Computed values

1. diamond-cubic Ge (space group #227), P substitutional (P_Ge), at the experimental lattice parameter, q = +1, point group Td: HSE06 mean P–Ge distance over 4 neighbors of the defect P atom in a 64-site cell with one k-point 2.421 Å
2. AlTi (space group #123), γ-line for a rigid shift of 1/2[1-10] on the (111) plane, 2% in-plane biaxial compression: PBEsol on r²SCAN geometries (remark: not checked against measurements) γus (normal and lateral relaxation) 551 mJ/m²
3. aqueous [Fe(CH3N5)2(OH)2(H2O)2]⁺ ion, octahedral, sextet, ligand bound by 2 ring N, protonated at ring N ×2; ligand, in any protonation state: 5-aminotetrazolate: B3LYP-D4/C-PCM with 12 explicit outer waters average distance between Fe and the coordinating ring N of the ligand 2.206 Å, average iron–hydroxide bond distance 1.920 Å, Fe–water bond distance (avg.) 2.129 Å, number of hydrogen bonds accepted from the solute by outer-shell water molecules 8, number of solute–outer water hydrogen bonds with the solute as acceptor 6
4. fluorite-type CoSi2, vacancy-mediated Ti diffusion on the Co sublattice, path: the lowest for long-range travel: PBEsol (remark: not checked against measurements) migration barrier at a hydrostatic volumetric strain of -1.5% 2.964 eV, migration barrier at a hydrostatic volumetric strain of +1.5% 2.740 eV, minimum hopping barrier among orientations at ε_biaxial = -2% in the (001) plane 2.722 eV, minimum hopping barrier among orientations at ε_biaxial = +2% in the (001) plane 2.538 eV, minimum hopping barrier among orientations at ε = -1% under uniaxial stress σ ∥ [100] 2.802 eV, minimum hopping barrier among orientations at ε = +1% under uniaxial stress σ ∥ [100] 2.761 eV